DFT results

Compound	Symmetry	Case	Method	Result
SrSnTe2	R-3m	-	r2SCAN+rVV10	one-dimensional r.m.s. amplitude of vibration of strontium atoms at 298 K 0.112 Å; one-dimensional r.m.s. amplitude of vibration of tin atoms at 298 K 0.138 Å; one-dimensional r.m.s. amplitude of vibration of tellurium atoms at 298 K 0.109 Å
BeCdSi2As4	I-4	-	DFT-r2SCAN	maximum longitudinal piezoelectric stress coefficient 0.11 C/m2; maximum longitudinal piezoelectric coefficient d33* 1.0 pC/N; highest piezoelectric d constant for shear deformation 2.6 pC/N; magnitude of the piezoelectric charge constant under hydrostatic pressure 0.0 pC/N; maximum longitudinal piezoelectric voltage coefficient 8.8 mV m/N; max. coupling kt² 0.1 %
delafossite CuAlO₂	R-3m	holes	r2SCAN with spin–orbit coupling	Seebeck coefficient at 600 K and a carrier concentration of 1e+18 cm⁻³ 877 μV K⁻¹; Seebeck coefficient at 600 K and a carrier concentration of 1e+19 cm⁻³ 679 μV K⁻¹; Seebeck coefficient at 600 K and a carrier concentration of 1e+20 cm⁻³ 480 μV K⁻¹; Seebeck coefficient at 600 K and a carrier concentration of 1e+21 cm⁻³ 281 μV K⁻¹
trigonal barium manganese platinum oxide (BaMnPtO₆)	P312	calculated at 600 K	DFT-r2SCAN	median vg (heat carriers, lowest-κ direction) 1.5 km/s; median phonon scattering time for heat-carrying modes in the direction of poorest heat conduction 6.8 ps